Simulation summary

Within PBEsol, Al₄In₃P₇ (space group R3m) is found to have a lowest optical-branch frequency at the BZ center (negative for an imaginary mode) of 36.72 cm⁻¹.
Within PBEsol, GaAgSc₂ (space group P4/mmm) is found to have a bulk modulus of 90 GPa.
Within PBEsol, Ga₂InP₃ (space group Cmc2₁) ((100)-plane biaxial strain: +2.4%) is found to have a strain-induced change in total energy of 12.58 meV per atom and a mean biaxial stress (tension positive) of 3.772 GPa.
AlInTe₃ (space group P2₁/m) was studied in LDA, where its E_form equals -0.27 eV atom⁻¹.